Simulation summary

Compound & Case & Theory & Remark & Result \\
\hline
O vacancy in a stack of amorphous HfO2 and amorphous SiO2 between TiN(001) electrodes with 1.7 more O per nm² & 4.5 Å from the electrode's outer plane at interface 1 (with the amorphous HfO2), in the amorphous HfO2, at a site bonded to 3 Hf, 8.6×10¹³ per cm² & DFT-HSE06 & one site in one model; only metastable here & number of electrons the electrode gains from the defect, from Bader analysis 0.00; smallest Hf-Hf separation across the vacancy 3.38 angstrom \\
the Σ73 (11 5 0)[001] symmetric tilt grain boundary in bcc W & - & RPBE & not checked against measurements & work of separation, W_sep 4.38 J m-2 \\
the aqueous cleavage of the Ga-As bond of Ga(OH)2(H2O)-AsH2 (a cluster model of GaAs) by OH⁻ & 4 further explicit waters, etchant at 1 mol/L, hydrolysis & ωB97M-V/C-PCM//B3LYP-D4 & this method missed its lab check; no saddle was found, so a constrained structure stands in for it; includes the metal's uptake of water; the metal may hold too few waters & relative Gibbs free energy of TS1 (Ga-O bond making, Ga-As bond breaking, 25 °C, separated reactants = 0) 12.5 kJ/mol \\
clean (10-10) surface of AlN & etch step *AlCl2 + Cl2(g) → *AlCl2-Cl + Cl (on 1 Al and 1 N) (Cl2 splitting its Cl-Cl bond; once the site has reacted with 2 Cl2), surface unit cell of 0.93 nm² & ωB97M-V//r2SCAN+rVV10 & not checked against measurements; a barrierless path may exist; a higher saddle may lie on the way; a lower path may exist; other bonds change too; the product is barely a minimum; the product isn't quite the equation's; the saddle covers only a later part of the step; the saddle covers only part of the step & energy barrier for the back reaction 0.00 eV \\
wurtzite zinc(II) oxide & Sb_{Zn} defect, global-minimum configuration found for each charge state & DD-r2SCAN & not checked against measurements & relaxation volume of the defect with charge +1, electron chemical potential at the VBM 10.9 Å³; defect relaxation volume in charge state +1 at EF = E_CBM 13.4 Å³; strain derivative of the defect formation energy, dE_f/dε, for biaxial tension in the (001) plane, q = +1, EF at the VBM -88 meV/%; rate of change of the formation energy with uniaxial-stress tensile strain along [100], q = +1, Fermi energy at the valence band edge, lowest value over orientations -60 meV/%; max ∂E_form/∂ε for [100] uniaxial stress, tension positive, maximum taken over orientations, charge state q = +1, εF = VBM -6 meV/% \\
ferroelectric orthorhombic hafnium dioxide & V_{O}-H_{i}, charge +1, at a 3-fold site of O, C1 symmetry, local vibrational mode: the 2nd highest of 3 & RPBE at r2SCAN's lattice & the H fills the vacancy & harmonic frequency 984 cm^-1 \\
the gas-phase reaction cyclo[CH(SiH3)CHCHCHCH] → Cp + SiH3 & - & CCSD(T)//PBE0-D3(BJ) & - & ΔH_298K of reaction 297.5 kJ/mol \\
Si(100)-(2×1) passivated with one H per dimer atom (two per dimer) & etch step (*Si)2(*SiH)SiF + F(g) → (*Si)2SiF2 + *SiH• (F• breaking the Si-Si dimer bond), surface unit cell of 1.18 nm² & r2SCAN+rVV10 & - & zero-point energy correction to the reaction energy, from separated reactants to product 0.04 eV \\
alpha-cristobalite SiO2 (101) surface, single silanol coverage 4.9 /nm² & reaction O-SiMe3* + Si2Cl6 → O-Si(SiCl3)Cl2* + SiMe3Cl (inhibitor's displacement; following O-H* + SiMe3(NMe2) → O-SiMe3* + HNMe2; the grafted Si is bonded to one O of the surface; SiCl3 = trichlorosilyl), surface cell area 1.63 nm² & transition-state theory on ωB97M-V//r2SCAN+rVV10 & not checked against measurements & log10 k (s⁻¹) for barrier crossing from the adsorbed state, 100 °C -28.2; log10 k (s⁻¹) for barrier crossing from the adsorbed state, 200 °C -20.1; log10 k (s⁻¹) for barrier crossing from the adsorbed state, 300 °C -14.8; log10 k (s⁻¹) for barrier crossing from the adsorbed state, 400 °C -11.1 \\
amorphous InGaZnO4 with 6.9 OH groups/nm² & surface Ga atom (bonded to 4 O, and to Cl of the adsorbate; 1.0 Å below the adsorbate-free surface's top heavy atom) beside the adsorbed product of the step O-H* + TiCl4 → O-TiCl3* + HCl, θ = 0.86 nm⁻² & r2SCAN on r2SCAN+rVV10 geometries & one small patch, and a learned potential made the glass; the surface is metastable, as it has a lower form; the product may have lower forms & Q_Bader of Ga (ground state) 1.89 e; atoms-in-molecules (AIM) charge on Ga with the core vacancy present and its charge counted 2.26 e \\
the reaction Cu(hfac)(vtms)* → Cu(vtms)* + hfac* on Cu(111) & hfac: hexafluoroacetylacetonate, vtms: vinyltrimethylsilane, SiC5H12 & harmonic transition-state theory on RPBE//rev-vdW-DF2 & the reactant is unbound in this method, so this means little & log10 of the rate constant of the forward reaction in s⁻¹ at 200 °C 12.7; log10 of the rate constant of the forward reaction in s⁻¹ at 300 °C 12.7; log10 of the rate constant of the forward reaction in s⁻¹ at 400 °C 12.8 \\
wurtzite GaN with 16.7% B on the cation sublattice & (0001)-oriented film at +2% biaxial strain, single Ga40B8N48 special quasirandom structure & r2SCAN+rVV10 & - & average AIM (Bader) charge of Ga 1.66 e; average AIM (Bader) charge of B 2.22 e; average AIM (Bader) charge of N -1.75 e \\